Computed values

We ran r²SCAN+rVV10 on Ba3GeSe4 in Pm and found that its CBM effective mass is 0.64 m_0. We ran r²SCAN on the Ti-Cu-Ga compound TiCuGa in P-6m2 and found that its mean combined spin moment of each Ti atom and the polarization it induces is 0.47 μB. We ran r²SCAN+rVV10 on AlK2P2S7 in C2/m and found that its CBM effective mass is 0.91 m_0. We ran r²SCAN on Fe5Rh6Cu in Cmmm and found that its net magnetization is 1.9 μB/atom. When the scandium hafnium tantalum carbide ScHfTa2C4 in P2/m is calculated with r²SCAN, the resistivity–mean free path product along the worst axis is 14.3 ×10⁻¹⁶ Ω m². When TlRhC2O6 in R-3 is calculated with r²SCAN, the n(C 2p) per atom summed over filled states is 1.4, the normalized first moment of the occupied C 2p projected density of states about the VBM is -7.39 eV, the n(O 2p) per atom summed over filled states is 4.7 and the normalized first moment of the occupied O 2p projected density of states about the VBM is -4.67 eV. We ran r²SCAN on Al2TeS4 in I4/m and found that its formation enthalpy is -0.9 eV atom⁻¹. We ran r²SCAN on magnesium metavanadate (MgV2O6) in Amm2 and found that its formation enthalpy is -2.6 eV atom⁻¹. As measured, MgV2O6 (C2/m) has a formation enthalpy of -2208.3 kJ/mol, or -2.5431 eV/atom (298 K).